{"formula": "monoclinic Nb2 Re1 Ti1", "sg": "P2/m", "xc": "PET-OMAD-S (machine-learned potential)", "cell volume per atom [Å3/atom]": 16.2}
{"formula": "tetragonal Al2 Co1 Ru1", "sg": "P4mm", "xc": "DFT (PBE)", "cell volume per atom [Å3/atom]": 12.7}
{"formula": "trigonal ordered Hg0.5Zn0.5S", "sg": "P3m1", "case": "+1.6% axial strain in the [0001] direction", "xc": "PET-MAD-S 1.6 (machine-learned potential)", "cell volume per atom [Å3/atom]": 22.8}
{"formula": "BaPbLaPO6", "sg": "F-43m", "case": "+2% biaxial strain in the (001) plane", "xc": "CHGNet 0.3.0 (machine-learned potential)", "cell volume per atom [Å3/atom]": 14.3}
{"formula": "cubic Cs2 I6 Li1 Sb1", "sg": "Fm-3m", "case": "(001)-plane biaxial strain: +0.75%", "xc": "SevenNet-0 (machine-learned potential)", "cell volume per atom [Å3/atom]": 45.2}
{"formula": "tetragonal ordered Hf0.5Zr0.5O2", "sg": "I41/a", "xc": "DFT (r2SCAN)", "cell volume per atom [Å3/atom]": 11.1}
{"formula": "cubic B4 N3 P1", "sg": "P-43m", "xc": "DFT (PBE)", "cell volume per atom [Å3/atom]": 7.4}
{"formula": "hexagonal Ge1 Pt2", "sg": "P63/mmc", "xc": "DFT (r2SCAN)", "cell volume per atom [Å3/atom]": 15.7}